Calculated properties

We ran r²SCAN on a Ga atom (bonded to 4 O; 3.80 Å from the defect) at an O vacancy holding two H (charge +2; as one H on metal and a hydroxyl; the missing O was bonded to 2 In and 2 Zn; nearest metals In at 1.9 Å, In at 2.1 Å, Zn at 2.4 Å, Zn at 3.1 Å and Ga at 3.6 Å) in low-density amorphous InGaZnO4 (5.53 g/cm³) (remark: such values missed their lab check; a learned potential made the glass) and found that its C_Q (e²qQ/h) of ⁷¹Ga is 17.7 MHz and its EFG tensor asymmetry is 0.46. When a Ga atom (neighbours O at 1.89, 1.89, 1.98 and 2.09 Å; H at 1.60 Å; nearest metal Ga at 2.85 Å; 1.6 Å from the defect) at an O vacancy holding one H (charge -1; as H on metal; the missing O was bonded to 3 Ga; nearest metals Ga at 1.7 Å, Ga at 1.8 Å, Ga at 2.5 Å, Ga at 3.0 Å and Ga at 3.7 Å) in amorphous Ga2O3 is calculated with HSE06 on r²SCAN geometries (remark: such values missed their lab check; a learned potential made the glass; metals trap two of the electrons, and in HSE06 such forms are almost never as stable as charge +1), the C_Q (e²qQ/h) of ⁷¹Ga is -16.4 MHz and the EFG tensor asymmetry is 0.70. When a Ga atom (bonded to 4 O; 2.86 Å from the defect) at interstitial H (charge -1; as a hydroxyl; nearest metals Ga at 2.3 Å, In at 2.5 Å, Ga at 2.6 Å, In at 2.8 Å and Ga at 2.9 Å) in amorphous phase of In-Ga-Zn-O with 1:2:1 cation stoichiometry is calculated with r²SCAN (remark: such values missed their lab check; a learned potential made the glass; it may ionize in a larger cell; metals trap two of the electrons, and in HSE06 such forms are almost never as stable as charge +1; includes a lasting rearrangement of the glass), the C_Q (e²qQ/h) of ⁷¹Ga is 18.1 MHz and the EFG tensor asymmetry is 0.51. We ran LAK on r²SCAN geometries on a Ga atom (bonded to 5 O; to 4 O without the defect; 3.86 Å from the defect) at interstitial H (charge +1; as a hydroxyl; nearest metals Ga at 2.3 Å, Zn at 2.5 Å, Ga at 2.5 Å, Ga at 2.5 Å and Zn at 2.8 Å) in amorphous phase of In-Ga-Zn-O with 1:4:1 cation stoichiometry (remark: such values missed their lab check; a learned potential made the glass) and found that its C_Q (e²qQ/h) of ⁷¹Ga is 10.6 MHz. When a Ga atom (bonded to 4 O; 3.16 Å from the defect) at an O vacancy holding one H (charge -1; as H on metal; the missing O was bonded to 1 Ga and 3 Zn; nearest metals Ga at 1.6 Å, Zn at 1.6 Å, Ga at 2.0 Å, Ga at 3.2 Å and Ga at 3.3 Å) in amorphous phase of In-Ga-Zn-O with 1:3:2 cation stoichiometry is calculated with HSE06 on r²SCAN geometries (remark: such values missed their lab check; a learned potential made the glass; it may ionize in a larger cell; metals trap two of the electrons, and in HSE06 such forms are almost never as stable as charge +1; the sign means little, as η is near 1), the C_Q (e²qQ/h) of ⁷¹Ga is -10.2 MHz.